PET-MAD-S 1.6 (machine-learned potential) run on Ga2Se6Zn3 (R3, rhombohedral) finished: lowest optical phonon at the zone centre (negative if imaginary) = 55.39 cm⁻¹
vdW-DF-cx run on Al5As2N3 (I4/mmm, tetragonal) (remark: doubtful: it includes the strain energy of another functional's geometry) finished: energy of formation = -0.4 eV per atom
MACE-MPA-0 (machine-learned potential) run on Cl3FeRb (Pm-3m, cubic) finished: energy of formation = -1.3 eV per atom
vdW-DF run on H2KO3PS (Cm, monoclinic), (001) in-plane biaxial strain of +3%, no out-of-plane cell relaxation (remark: doubtful) finished: hole mass (harmonic mean over directions) = 8.617 m_e
r2SCAN run on Cr2GeMnS6 (R3, rhombohedral), R3 configuration, 38% heteroatomic pairs finished: energy of formation = -0.8 eV per atom
PBEsol run on lead zirconate (Amm2, orthorhombic), -0.75% uniaxial strain parallel to [001] finished: mean electron mass = 0.34 electron masses
PET-OMat-S (machine-learned potential) run on C5Nb2Si2Ti (P3m1, trigonal) finished: elastic constant C44 = 23.39 GPa, Poisson's ratio (Hill average) = 0.365, longitudinal speed of sound in a polycrystal = 7.406 km/s, transverse speed of sound in a polycrystal = 3.418 km/s, elastic Debye temperature = 492.2 K
rVV10 run on C4H10Cl2N10Zn (C2/c), +2.4% biaxial strain in the (001) plane (remark: doubtful) finished: hole mass (harmonic mean over directions) = 7.527 m_e
PBEsol run on AgBC4N4 (P-43m), at 1.5 GPa finished: calculated band gap = 4.1 eV
r2SCAN run on CoCuO4 (I41md, tetragonal), lattice parameters set to IrCuO4 values finished: net moment = 0.5 μB per atom
r2SCAN run on CdHg2MgSe4 (Pmm2, orthorhombic) finished: mean electron mass = 0.07 electron masses
r2SCAN run on Mo15Ti (Pm-3m, cubic) finished: bulk modulus = 264 GPa